With AM05, we obtain for ZnSiN2 [P3m1] (biaxially strained by +2.4% in the (0001) plane, cell otherwise fixed) an E(ε) − E(0) of 14.41 meV atom⁻¹ and an average in-plane normal stress (+ tensile, − compressive) of 9.530 GPa.
With PET-OMat-S (machine-learned potential), we obtain for FeCoPtNi [Pmmm] (-0.8% axial strain in the [001] direction) an E(ε) − E(0) of 0.463 meV atom⁻¹ and an axial stress under uniaxial loading (tensile positive) of -1.508 GPa.
With MACE-MPA-0 (machine-learned potential), we obtain for ordered Si0.5Ge0.5 [Cm] (biaxially strained by +1.6% in the (010) plane, cell otherwise fixed) an E(ε) − E(0) of 6.261 meV atom⁻¹ and an average in-plane normal stress (+ tensile, − compressive) of 2.770 GPa.
Calculations on TlAlF4 [P4/mmm] (+3% uniaxial strain along [001], other dimensions held) with RPBE yield an E(ε) − E(0) of 2.848 meV atom⁻¹ and an axial stress under uniaxial loading (tensile positive) of 1.906 GPa.
Calculations on ordered Ba0.5Sr0.5Al4 [Cmmm] (+0.8% axial strain in the [100] direction) with SevenNet-0 (machine-learned potential) yield an E(ε) − E(0) of 0.123 meV atom⁻¹ and an axial stress under uniaxial loading (tensile positive) of 0.207 GPa.
With GFN1-xTB (tight binding), we obtain for Ga2AlPAs2 [P3m1] (uniaxial ε_[0001] = +2.4%, ε⊥ = 0) an E(ε) − E(0) of 4.350 meV atom⁻¹ and an axial stress under uniaxial loading (tensile positive) of 2.575 GPa.
Calculations on La3NbO7 [Cmcm] (uniaxial ε_[100] = +2.4%, ε⊥ = 0) with PET-MAD-S 1.6 (machine-learned potential) yield an E(ε) − E(0) of 6.253 meV atom⁻¹ and an axial stress under uniaxial loading (tensile positive) of 5.574 GPa.
With r2SCAN meta-GGA, we obtain for ordered LiCl0.5Br0.5 [P3m1] ((0001) plane strained biaxially by +1%) an E(ε) − E(0) of 0.527 meV atom⁻¹ and an average in-plane normal stress (+ tensile, − compressive) of 0.362 GPa.
With Stillinger-Weber (force field), we obtain for ordered HgSe0.25Te0.75 [P-43m] (uniaxial ε_[111] = -3.6%, ε⊥ = 0) an E(ε) − E(0) of 9.248 meV atom⁻¹ and an axial stress under uniaxial loading (tensile positive) of -2.552 GPa.
With DFT-LDA, we obtain for a sheet of GeBiSbS4 (+1% in-plane biaxial strain) an E(ε) − E(0) of 1.674 meV atom⁻¹ and an average in-plane stress (tensile positive) of 1.428 N/m.
Calculations on a sheet of ordered In0.5Ga0.5S0.25Se0.75 (+2.4% in-plane biaxial strain) with r2SCAN meta-GGA yield an E(ε) − E(0) of 9.413 meV atom⁻¹ and an average in-plane stress (tensile positive) of 1.925 N/m.
With SevenNet-0 (machine-learned potential), we obtain for antiperovskite MgCNi3 ((001) plane strained biaxially by -0.8%) an E(ε) − E(0) of 0.833 meV atom⁻¹ and an average in-plane normal stress (+ tensile, − compressive) of -1.515 GPa.
With PET-MAD-S 1.6 (machine-learned potential), we obtain for W3GeSi5 [Fmm2] (biaxially strained by +4.5% in the (001) plane, cell otherwise fixed) an E(ε) − E(0) of 71.68 meV atom⁻¹ and an average in-plane normal stress (+ tensile, − compressive) of 17.13 GPa.
Calculations on CdZnSe2 [P3m1] (+1% biaxial strain in the (0001) plane) with DFT (PBE) yield an E(ε) − E(0) of 1.326 meV atom⁻¹ and an average in-plane normal stress (+ tensile, − compressive) of 0.876 GPa.
Calculations on trigonal Te (+1.6% axial strain in the [1-100] direction) with PBEsol+D3 yield an E(ε) − E(0) of 0.729 meV atom⁻¹ and an axial stress under uniaxial loading (tensile positive) of 0.590 GPa.
Calculations on Hf2ZrNb2N5 [R-3m] ((0001) plane strained biaxially by -1%) with DFT (PBE) (remark: doubtful) yield an E(ε) − E(0) of 3.339 meV atom⁻¹.
Calculations on B1 PbS ((001) plane strained biaxially by +0.75%) with PET-OMat-S (machine-learned potential) yield an E(ε) − E(0) of 1.185 meV atom⁻¹ and an average in-plane normal stress (+ tensile, − compressive) of 0.918 GPa.
Calculations on In6AlP4As3 [R3m] (+0.5% uniaxial strain along [0001]) with DFT (PBEsol) yield an E(ε) − E(0) of 0.205 meV atom⁻¹ and an axial stress under uniaxial loading (tensile positive) of 0.519 GPa.
Calculations on W3MoSe7Te [P3m1] (+1% uniaxial strain along [1-100]) with GFN1-xTB (tight binding) yield an E(ε) − E(0) of 0.981 meV atom⁻¹ and an axial stress under uniaxial loading (tensile positive) of 1.614 GPa.
Calculations on zinc-blende InSb [F-43m] (+1% axial strain in the [111] direction) with r2SCAN meta-GGA yield an E(ε) − E(0) of 0.727 meV atom⁻¹ and an axial stress under uniaxial loading (tensile positive) of 0.679 GPa.
Calculations on tetragonal Be12Ti ((100) plane strained biaxially by +0.75%) with MACE-MPA-0 (machine-learned potential) yield an E(ε) − E(0) of 1.036 meV atom⁻¹ and an average in-plane normal stress (+ tensile, − compressive) of 2.560 GPa.
Calculations on SnSb2Te4 [R-3m] (-3.6% uniaxial strain along [11-20]) with rev-vdW-DF2 yield an E(ε) − E(0) of 7.067 meV atom⁻¹ and an axial stress under uniaxial loading (tensile positive) of -1.938 GPa.
Calculations on ordered Sc0.5In0.5N [P4/mmm] (+1.2% axial strain in the [110] direction) with PET-OMat-S (machine-learned potential) yield an E(ε) − E(0) of 1.297 meV atom⁻¹ and an axial stress under uniaxial loading (tensile positive) of 2.739 GPa.
With PET-OMAD-S (machine-learned potential), we obtain for a sheet of ordered Bi2S1.5Te1.5 (+3% in-plane uniaxial strain perpendicular to the shortest lattice vector) an E(ε) − E(0) of 3.771 meV atom⁻¹ and a uniaxial membrane stress (negative in compression) of 1.339 N/m.
With PET-OMat-S (machine-learned potential), we obtain for MnS [I-4m2] (biaxially strained by +2% in the (001) plane, cell otherwise fixed) (remark: doubtful) an E(ε) − E(0) of 6.978 meV atom⁻¹ and an average in-plane normal stress (+ tensile, − compressive) of 2.401 GPa.
Calculations on SnSi4C5 [R3m] (+4.5% shear strain between [1-100] and [0001]) with PET-OMAD-S (machine-learned potential) yield an E(ε) − E(0) of 8.449 meV atom⁻¹ and a shear component of the stress tensor of 5.159 GPa.
Calculations on a sheet of HfS2 (+0.75% uniaxial strain in its plane, at right angles to a shortest lattice vector) with DFT (PBE) yield an E(ε) − E(0) of 0.526 meV atom⁻¹ and a uniaxial membrane stress (negative in compression) of 0.586 N/m.
Calculations on Pb4SnS4Te [R3m] (+1.5% uniaxial strain along [010]) with DFT-LDA yield an E(ε) − E(0) of 1.202 meV atom⁻¹ and an axial stress under uniaxial loading (tensile positive) of 0.957 GPa.
With DFT (PBEsol), we obtain for ordered Sc0.8In0.2N [C2/m] (-2% axial strain in the [100] direction) an E(ε) − E(0) of 5.374 meV atom⁻¹ and an axial stress under uniaxial loading (tensile positive) of -7.364 GPa.
With revPBE+D3(BJ), we obtain for wurtzite AlSb (-0.75% axial strain in the [0001] direction) an E(ε) − E(0) of 0.544 meV atom⁻¹ and an axial stress under uniaxial loading (tensile positive) of -0.832 GPa.
With SevenNet-l3i5 (machine-learned potential), we obtain for Mg3Zn2O5 [C2/m] (+1.5% uniaxial strain along [001]) an E(ε) − E(0) of 1.682 meV atom⁻¹ and an axial stress under uniaxial loading (tensile positive) of 3.688 GPa.
Calculations on calcite-type ScBO3 [R-3c] (+1.2% shear deformation between [0001] and [1-100]) with DFT (PBEsol) yield an E(ε) − E(0) of 0.347 meV atom⁻¹ and a shear component of the stress tensor of 0.932 GPa.